DFT results

When a surface Si atom (bonded to 3 N, and to O of the adsorbate; 2.4 Å below the adsorbate-free surface's top heavy atom) beside reacted CO2 (turned into CH2NO2 (with NH2 from the slab, on Si)) on amorphous Si3N4 slab terminated by NH2 (4.3 nm⁻²) and NH (4.3 nm⁻²) (coverage 0.86 × 10¹⁴ cm⁻²) is calculated with PBEsol ΔSCF on r2SCAN+rVV10 geometries (remark: its lab check passed, but had no case like this; one small patch, and a learned potential made the glass; the surface is metastable, as it has a lower form; other products may be lower), the binding energy Eb of the silicon 2p3/2 level with respect to the vacuum level of the surface without adsorbates (calibrated to one measured line) is 105.43 eV and the silicon 2p3/2 core-electron binding energy shift (ΔCEBE) from the same level in the substrate is 0.32 eV.
We ran ωB97M-V//ωB97X-D3(BJ) on dissociative ionization of gaseous B(OH)3 to B(OH)2⁺ + OH + 2e⁻ by electron impact (remark: not checked against measurements) and found that its reaction threshold energy from thermochemistry at 0 K is 12.96 eV.
We ran r2SCAN + SOC on LuB2C in Pbam, No. 55 (at the r2SCAN equilibrium geometry, lattice constants ordered c < a < b) and found that its ballistic-limit conductance per cross-sectional area, current crossing the (111) plane is 0.455 ×10¹⁵ S/m².
When purple plague in Fm-3m, No. 225 (Al-rich by 0.2 at.%) is calculated with RPBE + transition-state theory with r2SCAN vibrations (remark: the same calculation in r2SCAN missed its lab check on diffusion in compounds; a lower path may exist), the -d ln D/d(1/kBT) at 300 °C, D being the net-transport (not tracer) diffusivity of Al is 1.95 eV, the log10 D_Al (cm²/s) at 100 °C, net transport, not tracer is -28.6, the log10 D_Al (cm²/s) at 300 °C, net transport, not tracer is -19.5 and the log10 D_Al (cm²/s) at 400 °C, net transport, not tracer is -16.9.
When lead incorporated on the yttrium sublattice in cubic yttrium oxide in Ia-3, No. 206 (Wyckoff 8a site, 6-fold coordinated by O, mean neighbour distance 2.28 Å) is calculated with HSE (remark: spin-orbit coupling matters here, and is left out; a charge may not be stable; the carriers may be the host's own; the host's gap may be too narrow; this method missed its lab check), the (-/2-) double acceptor level above the valence band is 5.38 eV, the (-/2-) double acceptor level below the conduction band is 0.27 eV, the (2-/3-) triple acceptor level above the valence band is 5.54 eV and the (2-/3-) triple acceptor level below the conduction band is 0.12 eV.
When a C atom (in C6H18HfN3; bonded to 3 H and N; one of 2 alike) of the adsorbed product of the step O-Hf(NEtMe)3* + NH3 → O-Hf(NH2)(NEtMe)2* + HNEtMe (earlier: Hf(NEtMe)4 binds at O-H and loses NEtMe as HNEtMe) on α-cristobalite SiO2(101) with 4.9 Q³ silanols/nm² (coverage 0.61 × 10¹⁴ cm⁻²) is calculated with PBEsol ΔSCF on r2SCAN+rVV10 geometries (remark: not checked against measurements; the product may have lower forms), the XPS chemical shift of C 1s referenced to C bonded to 3 H and one N in TEMAHf vapor is 0.02 eV.
When substitutional Al_Ti in the a-HfO2-based stack between TiN(001) electrodes, O excess 5.2 nm⁻² (interface 1, 0.9 Å from the electrode's outermost plane, site bonded to 5 N and 1 O, 8.6×10¹³ /cm²) is calculated with HSE (remark: one site in one model; the defect moves or rebonds away from this site; includes another atom's leaving its site; includes a wider rearrangement of the stack; a hybrid's energy for a metal is a doubtful reference; not checked against measurements), the E^f with the electron chemical potential at the electrode Fermi level, referred to elemental fcc Al and hcp Ti is 0.81 eV.
When the reaction OH* + CF3COOH → O2CCF3* + H2O (surface group's replacement) on hydroxylated monoclinic ZrO2(-111), with 4.5 bridging OH per nm² (1.33 nm² cell) is calculated with RPBE//r2SCAN+rVV10 (remark: not checked against measurements; the product isn't quite the equation's), the net reaction energy including product desorption, from separated reactants to separated products is -0.49 eV, the reaction energy from separated reactants to adsorbed products, before desorption is -0.87 eV and the E_des of the gaseous product is 0.38 eV.
We ran G0W0@r2SCAN + r2SCAN relaxation energies on interstitial chromium in rhombohedral lithium niobate in R3c, No. 161 (remark: a lower state may be missing; less sure for a partly filled d or f shell; an unsure finite-size correction; a charge may not be stable; the host's gap is unsure; the guest may have taken a host atom's site; not converged with the cell's size; not checked against measurements) and found that its (6+/5+) transition level above the valence band is 1.20 eV.
When Pt(MeCp)Me3 adsorbed on Ir(111), with a quarter layer of O in fcc hollows (2×2) (coverage 0.98 per nm², intact) is calculated with rev-vdW-DF2 (remark: not checked against measurements), the E_ads (negative for stable adsorption) is -1.20 eV.
When an O atom (neighbours Zn at 1.91 Å (which has 4 O), In at 2.07 Å (4 O), In at 2.20 Å (5 O); 2.87 Å from the defect) at an O vacancy (charge 0; the missing O was bonded to 3 In; nearest metals In at 1.8 Å, In at 1.9 Å, In at 2.3 Å, Ga at 3.2 Å and Zn at 3.6 Å) in low-density a-InGaZnO4 (ρ = 4.75 g/cm³) is calculated with HSE06 ΔSCF on r2SCAN geometries (remark: not checked against measurements; a learned potential made the glass), the O 1s core-level shift (CLS) from the mean O binding energy in the pristine film is -0.67 eV.
When the hydrogen-fluorine pair (H(i)–F(O)) in baddeleyite-type hafnium oxide (oxygen site having 3 hafnium neighbours, mean distance 2.08 Å, excess of spin-up over spin-down worth 0 μB at charge +2 and 1 μB at charge +1) is calculated with r²SCAN (remark: one charge is never the lowest (negative U); the pair isn't bound at some charges), the mass-weighted displacement ΔQ between charge states +2 and +1 is 1.84 amu^½ Å and the maximum ionic displacement between the +2 and +1 charge states is 0.16 angstrom.
When interstitial H near the interfaces of the Si(110)/SiO2/HfO2 stack (1.7 Å into the amorphous HfO2 from interface 3, the second interface of SiO2 with HfO2, bonded to 1 O at charge +1, bonded to 2 Hf at charge -1) is calculated with HSE (remark: one site in one model; one charge is only metastable; this method missed its lab check), the (+1/0) charge transition level above the Si VBM is 3.58 eV, the trap depth below the Si conduction band, +1/0 transition is -2.46 eV, the thermodynamic charge-state transition energy (+1/0) measured from the valence band top of amorphous HfO2 is 6.22 eV, the Ec − E(+1/0), amorphous HfO2 is -0.67 eV, the thermodynamic charge-state transition energy (+1/0) measured from the valence band top of amorphous SiO2 is 6.83 eV and the Ec − E(+1/0), amorphous SiO2 is 0.65 eV.
We ran r²SCAN on arsenic interstitial migration in zircon (ZrSiO4) (path: the lowest for long-range travel along one line, charge -1) (remark: not checked against measurements) and found that its activation barrier for hopping is 0.61 eV.
When the reaction AlH(CH3)2* + TiBr4* → AlH(CH3)2Br* + TiBr3* on Al-terminated Al3Ti(110) is calculated with optB88-vdW//rev-vdW-DF2 (remark: the same calculation in rev-vdW-DF2 missed its lab check; the program warned about an electronic state), the activation energy relative to the separately adsorbed reactants is 0.26 eV.
When the reaction Al(C2H5)2(EtCp)* → Al(C2H5)(EtCp)* + C2H5* on Al/Ni-terminated NiAl(110) is calculated with optB88-vdW//rev-vdW-DF2 (remark: this method puts whole depositions too far uphill; a bond is so stretched that an adsorbate may be little more than its pieces), the energy change of the surface reaction, each species adsorbed on its own is -0.06 eV.
We ran ωB97M-V//ωB97X-D3(BJ) on gaseous TaHCl4 (name: tetrachlorohydridotantalum) and found that its weight of Ta-centered 5d orbitals in the relaxed anion's excess-electron orbital is 74 %, its weight of Cl-centered 3p orbitals in the relaxed anion's excess-electron orbital is 20 %, its added-electron orbital character not attributable to occupied free-atom shells (geometry-optimized anion) is 6 % and its r.m.s. radius of the attached electron's orbital in the geometry-optimised anion is 1.6 angstrom.
We ran ωB97M-V//ωB97X-D3(BJ) on the gas-phase dissociation EtCOMe⁺ → CH3C(O)CH2 + CH3⁺ (parent molecule: 2-butanone) (remark: not checked against measurements) and found that its energy of dissociation at 0 K is 3.94 eV.
When gaseous HfF2(NMe2)2 (name: bis(dimethylamido)difluorohafnium) is calculated with binary-encounter-Bethe (BEB) theory on Hartree-Fock orbitals with an ωB97M-V threshold (remark: not checked against measurements; Hartree-Fock's electronic state may differ from DFT's), the total electron-impact ionization cross section at 70 eV is 19.7 Å², the total electron-impact ionization cross section at 100 eV is 19.8 Å², the total electron-impact ionization cross section at 200 eV is 16.5 Å², the total electron-impact ionization cross section at 500 eV is 10.1 Å² and the total electron-impact ionization cross section at 1000 eV is 6.21 Å².
When one sulfur atom incorporated on the ruthenium sublattice of RuAl at 1.3 Å below the aluminum-terminated (100) face is calculated with rev-vdW-DF2 (remark: metastable, as the impurity lies over 1 eV lower away from the site), the S height above the topmost atoms of the clean surface is -1.66 angstrom, the shift of S from its lattice site is 0.66 angstrom, the S–Al NN distance is 2.30 angstrom, the S–Ru NN distance is 2.51 angstrom, the net charge on sulfur (Bader partitioning) is -1.20 e and the largest atomic displacement in the host lattice is 0.33 angstrom.
When the gas-phase reaction Ti(OH)(OMe)3 → Ti(OH)(OMe)2 + OMe is calculated with PBE0-D3(BJ), the Ti-O bond distance to the departing ligand in the reactant complex is 1.785 angstrom, the total Mayer-Wiberg bond order to the leaving ligand is 0.98, the relaxed force constant of the dissociating bond is 359 N/m, the net charge on the dissociating ligand in the undissociated reactant from Bader analysis is -0.57 e and the De (frozen fragment geometries) is 449 kJ mol⁻¹.
When gaseous POF (name: fluorooxophosphorus) is calculated with ωB97M-V//ωB97X-D3(BJ), the ground state multiplicity M is 1.
When ligand loss from Al(N(CH3)2)2I* to give Al(N(CH3)2)I* and N(CH3)2* on aluminum/scandium-terminated Al3Sc(111) is calculated with optB88-vdW//rev-vdW-DF2 (remark: this method puts whole depositions too far uphill), the energy change of the surface reaction, each species adsorbed on its own is 0.14 eV.
When a C atom (bonded to H, N and C, and to Ru of the surface; one of 2 alike) of intact adsorbed pyridine on bare Ru(0001) (coverage 0.99 per nm²) is calculated with RPBE ΔSCF on r2SCAN+rVV10 geometries (remark: not checked against measurements), the core-level C 1s binding-energy shift (relative to C bonded to H, N and C in gaseous pyridine, after adding the adsorbate-free surface's work function) is -1.29 eV.